{"formula": "interstitial Ta in amorphous Ta4N5", "case": "largest-void insertion with ionic relaxation, mean of the per-site values", "xc": "r2SCAN", "remark": "not checked against measurements; a learned potential made the glass; the glass settled further at some sites; an estimate, as the glass settled further at some sites", "solution energy referenced to bulk Ta [eV]": 0.23}
{"formula": "MoSi2 (molybdenum disilicide)", "sg": "I4/mmm", "case": "phosphorus in an interstitial position, energetically most favorable site, P supplied by PH3 precursor, H2 given off", "xc": "RPBE on rescaled r2SCAN geometries", "remark": "not checked against measurements", "E_sol (no ZPE) [eV]": 5.50, "ΔE_sol (with r2SCAN ZPE correction) [eV]": 5.35}
{"formula": "Y2Si2O7 in non-crystalline form", "case": "one Kr atom, lowest-energy site in one cell, centered 2.58 Å from the nearest atom of the pristine glass, shortest contact Kr–O 2.79 Å", "xc": "PBE0-D3(BJ) on r2SCAN+rVV10 geometries", "remark": "not checked against measurements; a learned potential made the glass", "solution energy (relative to the free gas, negative if bound) [eV]": 0.60}
{"formula": "an extra Sn atom in amorphous LaAlO3", "case": "charge +4, Fermi level at mid-gap, mean over cells' lowest sites", "xc": "r2SCAN", "remark": "not checked against measurements; a learned potential made the glass", "solution energy referenced to bulk Sn [eV]": 1.80, "insertion energy relative to an isolated Sn atom [eV]": -1.33}
{"formula": "TiC (titanium carbide)", "sg": "Fm-3m", "case": "fluorine in an interstitial position, energetically most favorable site, F dislodges C and takes its place, 6 Ti and 1 C around F, host C moved off regular sites, for HF decomposing to dissolved F and free H2", "xc": "r2SCAN+rVV10 on rescaled r2SCAN geometries", "remark": "not checked against measurements", "E_sol (no ZPE) [eV]": 1.92, "ΔE_sol (with r2SCAN ZPE correction) [eV]": 1.86}
{"formula": "GeSe2 in non-crystalline form", "case": "one triplet O2 molecule, lowest-energy site in one cell, centered 3.32 Å from the nearest atom of the pristine glass, shortest contact O–Se 3.17 Å", "xc": "r2SCAN+rVV10", "remark": "not checked against measurements; a learned potential made the glass; the search can miss sites where the gas takes an electron or reacts", "solution energy (relative to the free gas, negative if bound) [eV]": -0.23, "E_sol(with ZPE) − E_sol(without ZPE) [eV]": 0.02}
{"formula": "Mo3Si (trimolybdenum silicide)", "sg": "Pm-3n", "case": "gallium at the silicon position", "xc": "r2SCAN", "remark": "not checked against measurements", "solution energy of Ga relative to bulk Ga and bulk Si [eV]": 0.52}
{"formula": "TiN", "sg": "Fm-3m", "case": "interstitial C, most stable site, C taken from CH4 with release of H2", "xc": "RPBE on rescaled r2SCAN geometries", "remark": "not checked against measurements", "E_sol (no ZPE) [eV]": 6.74, "ΔE_sol (with r2SCAN ZPE correction) [eV]": 6.21}
{"formula": "V2AlC (vanadium aluminum carbide)", "sg": "P6_3/mmc", "case": "molybdenum at the vanadium position", "xc": "r2SCAN", "remark": "not checked against measurements", "solution energy of Mo relative to bulk Mo and bulk V [eV]": 0.76}
{"formula": "MoN (molybdenum mononitride)", "sg": "Pnma", "case": "chromium at the molybdenum position, chemical potentials bounded by the elemental phases or spontaneous vacancy formation, competing compounds not considered", "xc": "r2SCAN", "remark": "not checked against measurements; the perfect host can distort, which makes this less sure", "solution energy of Cr under Mo-rich conditions, relative to bulk Cr [eV]": 0.01, "solution energy of Cr under N-rich conditions, relative to bulk Cr [eV]": -1.01}
{"formula": "TiB2", "sg": "P6/mmm", "case": "K on Ti's site", "xc": "optB86b-vdW on r2SCAN geometries", "remark": "not checked against measurements; may not be converged with the cell's size", "solution energy of K relative to bulk K and bulk Ti [eV]": 9.13}
{"formula": "Ni2Si (dinickel silicide)", "sg": "Pnma", "case": "potassium at the silicon position, chemical potentials bounded by the elemental phases or spontaneous vacancy formation, competing compounds not considered", "xc": "RPBE on r2SCAN geometries", "remark": "not checked against measurements", "solution energy of K under Ni-rich conditions, relative to bulk K [eV]": 4.39, "solution energy of K under Si-rich conditions, relative to bulk K [eV]": 5.93}